the reaction AlCl3F* → AlCl3* + F* on Al-terminated RuAl(100) / r2SCAN+rVV10//rev-vdW-DF2 (remark: this method puts whole depositions too far uphill) / ΔE_rxn (species adsorbed separately) 0.53 eV
reaction Ta(CH3NCH2)* → Ta* + CH3NCH2* on N-terminated ε-TaN(10-11) / r2SCAN+rVV10//rev-vdW-DF2 (remark: this method puts whole depositions too far uphill) / ΔE_rxn (species adsorbed separately) 0.35 eV
loss of one H atom from adsorbed CH3CH2CHC to the Mo(110) surface, leaving CH3CHCHC* and H* / rev-vdW-DF2 (remark: not checked against measurements) / ΔE_rxn (species adsorbed separately) -0.54 eV
loss of H from cyclo[C(C(C)(CH2))CH(O)CHC(C)CHCH]* to the surface, giving cyclo[C(C(C)(CH2))CH(O)CC(C)CHCH]* + H*, on Ru(0001) / RPBE//rev-vdW-DF2 (remark: not checked against measurements) / ΔE_rxn (species adsorbed separately) 0.92 eV
the reaction CHCHO* → HCO* + CH* on Ir(211) / optB88-vdW//rev-vdW-DF2 (remark: not checked against measurements) / ΔE_rxn (species adsorbed separately) -0.38 eV
hydrogen-passivated Si(100)-2×1 surface with one hydrogen atom on each dimer atom, etch step (*Si)2(*SiH)SiBr + HCl(g) → (*Si)2SiBrCl + *SiH2 (HCl breaking the Si-Si dimer bond), simulation cell of 1.18 nm² / RPBE//r2SCAN+rVV10 (remark: not checked against measurements) / energy of reaction (infinitely separated reactants to product) 0.18 eV
non-crystalline TiO2 with 4.1 surface OH groups per square nanometer, reaction Ru(PhEt)(Et-chd) → Ru(PhEt)* + Et-chd (Ru(PhEt)(Et-chd) = (1-ethyl-1,4-cyclohexadiene)(ethylbenzene)ruthenium), A = 1.46 nm² per cell / HSE06-D3(BJ)//r2SCAN+rVV10 (remark: not checked against measurements; its electronic state is in doubt; may be too low, as electrons probably enter the slab's coarsely sampled conduction band; one patch of a glass that a learned potential made) / overall energy change of reaction from isolated reactants to isolated products 0.17 eV
CH3(ads) → CH2(ads) + H(ads) on IrAl(110) with mixed Al/Ir termination / RPBE//rev-vdW-DF2 (remark: not checked against measurements) / ΔE_rxn (species adsorbed separately) 0.08 eV
decomposition of adsorbed CH2CHC(O)CHCCHC to adsorbed CH2CHCO and adsorbed CHCCHC on the Rh(111) surface / RPBE//rev-vdW-DF2 (remark: not checked against measurements) / ΔE_rxn (species adsorbed separately) 0.11 eV
amorphous Al2O3 with 7.2 OH per nm², reaction [C6H6N]* + MoCl5 → Cl* + [C6H6N]MoCl4 at a full inhibitor layer of aniline (bound by aniline + OH* → C6H6N* + H2O; 4.5 per nm²), less one molecule per cell,, 1.11 nm² cell / r2SCAN+rVV10 (remark: not checked against measurements; one patch of a glass that a learned potential made; the slab has a lower form) / overall energy change of reaction from isolated reactants to isolated products -0.58 eV
loss of one I atom from adsorbed SiI2CH3 to the Cu(111) surface, leaving SiICH3* and I* / r2SCAN+rVV10//rev-vdW-DF2 (remark: not checked against measurements) / ΔE_rxn (species adsorbed separately) 0.66 eV
SiH3OH* → SiH3* + OH* on Si-terminated Mo3Si(110) / RPBE//rev-vdW-DF2 (remark: not checked against measurements) / ΔE_rxn (species adsorbed separately) 0.26 eV